Computed values

| Compound | Symmetry | System | Method | Result |
|---|---|---|---|---|
| CaRhPtSi₂ | No. 119 | - | r2SCAN | imaginary dielectric function ε2 (interband only) at 0.5 eV 39; imaginary dielectric function ε2 (interband only) at 0.75 eV 42; imaginary dielectric function ε2 (interband only) at 1 eV 37; imaginary dielectric function ε2 (interband only) at 1.25 eV 23; imaginary dielectric function ε2 (interband only) at 1.5 eV 21; imaginary dielectric function ε2 (interband only) at 2 eV 14 |
| Hf₂RhPt₅ | No. 55 | - | r2SCAN | unscreened free-carrier plasma energy ħω_p 3.40 eV; lowest principal unscreened plasma frequency 3.30 eV; position of the lowest plasmon resonance 13.37 eV; percentage of solar radiation absorbed by an opaque slab 47 %; T_lum (film thickness 10 nm) 18 %; hyperbolic spectral bandwidth Δ(ħω) 0.00 eV |
| B₂SeS₂ | No. 109 | - | r2SCAN | stiffness coefficient c11 207 GPa; stiffness coefficient c12 20.1 GPa; stiffness coefficient c13 27.0 GPa; stiffness coefficient c33 138 GPa; stiffness coefficient c44 69.3 GPa; stiffness coefficient c66 45.7 GPa |
| Sr₃Ca₄Mg | No. 123 | - | r2SCAN | 4d-projected local density of states at the Fermi level per eV per strontium atom 1.07; 3d-projected local density of states at the Fermi level per eV per calcium atom 0.76 |
| RuPd₂Al₃ | No. 123 | 99Ru Mössbauer parameters | r2SCAN | Ru isomer shift relative to Ru metal -0.46 mm/s; signed quadrupole coupling constant (QCC) of Ru 0.23 mm/s; principal EFG component Vzz at the Ru site 2.95 ×10²¹ V/m²; η of the EFG at Ru 0.00 |
| YMnFeO₅ | No. 55 | - | r²SCAN+U | n-type DOS effective mass 4.6 m_0; effective density of states in the conduction band at 300 K 2.5e+20 cm⁻³; E(next same-spin CB) − E(lowest CB) 0.00 eV; energy separation to the opposite-spin conduction band minimum 0.54 eV; hole mass 1.3 m_0; density of states effective mass of holes 1.0 m_0 |
| Mg6CuIn2 | P-62m | - | r2SCAN | mean Bader effective charge QB of Mg 1.42 e; mean Bader effective charge QB of Cu -3.55 e; mean Bader effective charge QB of In -2.47 e |
| CaY₅ | No. 38 | - | r2SCAN | average Bader volume of Ca 18.6 Å3; average Bader volume of Y 37.5 Å3 |
| Zr₂Ru₅AlSi₂ | No. 127 | - | r2SCAN | 4d-projected local density of states at the Fermi level per eV per zirconium atom 0.30; 4d-projected local density of states at the Fermi level per eV per ruthenium atom 0.36; 3p-projected local density of states at the Fermi level per eV per aluminum atom 0.096; 3p-projected local density of states at the Fermi level per eV per silicon atom 0.095 |
| V₄Cr₃ | No. 8 | - | r2SCAN | mean Bader effective charge QB of V 0.28 e; mean Bader effective charge QB of Cr -0.37 e |
| C₁₁H₁₂F₃NO₂ | No. 4 | - | r2SCAN | r²SCAN bandgap excluding SOC 4.33 eV |
| Ca2Rh4ZnSn3 | P-4m2 | - | r2SCAN | 3d-projected local density of states at the Fermi level per eV per calcium atom 0.30; 4d-projected local density of states at the Fermi level per eV per rhodium atom 0.42; 3d-projected local density of states at the Fermi level per eV per zinc atom 0.011; 5s-projected local density of states at the Fermi level per eV per tin atom 0.061; 5p-projected local density of states at the Fermi level per eV per tin atom 0.41 |